Calculated properties

[DFT-LDA] Pt2ZnGa2 intermetallic [No. 164]: E_f = -0.6 eV/atom